{"formula": "hydroxylated α-Al2O3 (0001) facet with bridge-bonded OH at a surface concentration of 15.3/nm²", "case": "N atom (in C9H24N3Zr; bonded to 2 C and Zr; accepting an H bond from O; one of 3 alike) of the adsorbed product of the step O-H* + Zr(NEtMe)4 → O-Zr(NEtMe)3* + HNEtMe, coverage 0.73 per nm²", "xc": "r²SCAN ΔSCF on r²SCAN+rVV10 geometries", "remark": "not checked against measurements; the product may have lower forms", "N 1s binding energy shift relative to N bonded to 2 C and Zr in gas-phase TEMAZ [eV]": -1.40, "initial-state part of the N 1s shift (relative to N bonded to 2 C and Zr in gaseous Zr(NEtMe)4) [eV]": -0.77, "final-state (screening) part of the N 1s shift (relative to N bonded to 2 C and Zr in gaseous Zr(NEtMe)4) [eV]": -0.63}
{"formula": "interstitial O atom close to the interface of amorphous HfO2 with single-layer WSe2", "case": "0.2 Å into the monolayer WSe2 from interface 1, bonded to 1 Hf + 1 Se at charge 0, bonded to 3 Hf at charge -2", "xc": "HSE06+D3(BJ)", "remark": "one site in one model; one charge is only metastable; the defect moves or rebonds away from this site; not converged with the cell's size; its depth differs with its charge; this method missed its lab check; includes rebonding", "vertical -1→-2 CTL above the VBM of 1L WSe2 [eV]": 1.38, "relaxation energy after the vertical transition from charge -1 to -2 [eV]": 2.67, "mass-weighted structural difference between the equilibrium geometries in charge states -1 and -2 [amu^½ Å]": 26.1}
{"formula": "β-Si3N4(10-10) with 4.5 NH2 and 4.5 NH per nm², in which F has replaced 0.8 NH2 per nm²", "case": "1.32 nm² cell", "xc": "r²SCAN+rVV10", "surface-modification-induced change in vacuum level relative to the electrostatic potential at the slab center [eV]": 0.21}
{"formula": "beta-gallium oxide", "case": "substitutional sulfur on the oxygen site neighboring substitutional beryllium on the gallium site (SO–BeGa), charge -1, at a 4-fold site of Ga and a 3-fold site of O, Cs symmetry, atom: the defect's Be, with 3 O and 1 S as neighbours", "xc": "RPBE at r²SCAN's lattice", "highest single-atom vibrational wavenumber with all other atoms frozen [cm^-1]": 731}
{"formula": "α-gallium nitride", "case": "interstitial lithium neighboring substitutional arsenic on the nitrogen site (Li_i–As_N), charge +1, atom: Li with 3 N at 1.98 to 2.00 Å, 6 Ga at 2.35 to 2.45 Å and 1 As at 2.56 Å, part of the defect", "xc": "HSE06 ΔSCF on r²SCAN geometries", "remark": "such values missed their lab check, which had only other elements", "Li 1s core-level binding energy shift relative to substitutional Li on the Ga site in charge state -2 [eV]": 3.84}
{"formula": "3-layer stack of α-In2Se3-type In2S3 (fourfold side down) in AbBcA BcCaB CaAbC stacking", "case": "sites lettered from the bottom, anions in capitals", "xc": "LDA", "remark": "not checked against measurements; rough, as the gap is nearly or fully closed", "perpendicular separation of neighbouring atomic planes across the gap between layers 1 and 2 from the bottom [angstrom]": 2.715, "perpendicular separation of neighbouring atomic planes across the gap between layers 2 and 3 from the bottom [angstrom]": 2.710}
{"formula": "amorphous InGaZnO_x (In/Ga/Zn molar ratio 5/1/6)", "case": "Zn atom (neighbours O at 1.91, 1.96, 1.98, 2.10 and 2.27 Å; nearest metal Zn at 2.83 Å; 2.67 Å from the defect) at interstitial H (charge +1; as a hydroxyl; nearest metals In at 2.6 Å, In at 2.6 Å, Zn at 2.7 Å, Zn at 2.7 Å and In at 3.0 Å)", "xc": "r²SCAN ΔSCF", "remark": "not checked against measurements; a learned potential made the glass; without the cell's charged background, about 0.2 eV higher per unit of positive charge", "Zn 2p chemical shift in binding energy, referenced to the average of all Zn sites in the defect-free film [eV]": -0.46}
{"formula": "the aqueous oxidation of the Si-Si bond of SiH(OSiH3)(SiH3)-SiH3 (a cluster model of silicon's native oxide) by H2SO5", "case": "3 further explicit waters, etchant at 1 mol/L, its parts already together, multistep oxidation", "xc": "PBE0-D3(BJ)/SMD//B3LYP-D4", "remark": "this method missed its lab check", "free energy of the pre-reaction complex with respect to the isolated reactants at 25 °C [kJ mol⁻¹]": 28.4, "free energy of TS1 (Si–O formation with H transfer) relative to the isolated reactants at 25 °C [kJ mol⁻¹]": 103.6, "free energy of the adduct intermediate relative to the isolated reactants at 25 °C [kJ mol⁻¹]": 84.6, "Gibbs free energy change from the separate reactants to transition state 2 (Si–O bond formation, Si–Si and O–O bond rupture, H transfer) at 25 °C [kJ mol⁻¹]": 94.6, "G_rel of the product complex (25 °C, reference: infinitely separated reactants) [kJ mol⁻¹]": -482.2}
{"formula": "amorphous In2O3", "case": "In atom (bonded to 6 O; 3.41 Å from the defect) at interstitial H (charge -1; as H on metal; nearest metals In at 1.9 Å, In at 2.0 Å, In at 2.9 Å, In at 3.3 Å and In at 3.4 Å)", "xc": "LAK on r²SCAN geometries", "remark": "such values missed their lab check, which had only other elements; a learned potential made the glass; the structure isn't a minimum in HSE06; usually not the lowest form at this charge", "indium-115 quadrupolar coupling C_Q [MHz]": 105}
{"formula": "product complex of the gas-phase ligand exchange Cu(iPr-amd) + BCl3 → CuCl + BCl2N(C(CH3)(NCH(CH3)2))(CH(CH3)2)", "case": "singlet; iPr-amd: N,N'-diisopropylacetamidinate", "xc": "PBE0-D3(BJ)//ωB97X-D3(BJ)", "remark": "not checked against measurements", "relative enthalpy at 298 K (vs. separated reactants) [kJ mol⁻¹]": -293.3}
{"formula": "monoclinic zirconia", "sg": "No. 14", "case": "substitutional nickel on the zirconium site (NiZr), charge -1, spin 1/2, about C1 symmetry", "xc": "PBEsol on HSE06 geometries", "net unpaired spin on all nickel atoms combined [electrons]": 0.77, "net unpaired spin on all oxygen atoms combined [electrons]": 0.21, "net unpaired spin on all zirconium atoms combined [electrons]": 0.02}
{"formula": "the reaction HCHO* → CH2* + O* on Ru(0001) precovered with 5.9 CH3 per nm²", "case": "1.02 nm² cell", "xc": "optB88-vdW//rev-vdW-DF2", "remark": "the same calculation in rev-vdW-DF2 missed its lab check on clean surfaces' barriers; any barrier to entering the layer is left out", "energy of the activated complex relative to the reactant in the gas phase [eV]": -0.50}